First-principles data

hydroxylated cubic bixbyite Y2O3(111) (3.1 bridging OH/nm²), surface Y atom (bonded to 5 O, and to 2 C of the adsorbate; 1.6 Å below the adsorbate-free surface's top heavy atom) beside the adsorbed product of the step OH* + aniline → NHPh* + H2O, coverage 0.52 per nm² by r²SCAN ΔSCF on r²SCAN+rVV10 geometries (remark: its lab check passed, but had no case like this; its calibration, in a metal, may not carry over; the product may have lower forms; less sure for a transition metal in a compound) → core-level Y 3d5/2 binding energy (from the vacuum level of the adsorbate-free surface, calibrated to one measured line) 160.13 eV
gaseous tris(ethylcyclopentadienyl)yttrium (Y(EtCp)3), Y atom (bonded to 15 C), isolated molecule by RPBE ΔSCF on r²SCAN+rVV10 geometries (remark: its lab check passed, but lacked some of these elements; its calibration, in a metal, may not carry over; less sure for a transition metal in a compound) → core-level Y 3d5/2 binding energy (from the vacuum level, calibrated to one measured line) 162.16 eV